| Formula | Space group | Case | Theory | Remark | Result |
|---|---|---|---|---|---|
| gallium nitride | - | complex of phosphorus substituting for nitrogen and phosphorus substituting for nitrogen (P_N–P_N), charge +1, spin 1/2, about Cs symmetry, nucleus: Ga with 2 N at 1.87 Å and 2 P at 2.23 Å, 2.23 Å from the atom with the most spin | HSE06 | this charge is never the stable one; the sign means little, as η is near 1 | ⁶⁹Ga nuclear quadrupole coupling eQV_zz/h 37.6 MHz; EFG asymmetry parameter η 0.92 |
| beta-gallium oxide | C2/m, no. 12 | bromine substituting for oxygen (Br_O), charge +2, spin 1/2, on the O site with 3 Ga at a mean 1.91 Å, about C1 symmetry, nucleus: Ga with 6 O at 1.90 to 2.08 Å, 2.08 Å from the atom with the most spin | DD-PBE0 on HSE06 geometries | this charge is never the stable one | ⁶⁹Ga nuclear quadrupole coupling eQV_zz/h 14.0 MHz; ∫(ρ↑ − ρ↓) dV over the atom's Voronoi cell -0.005 electrons |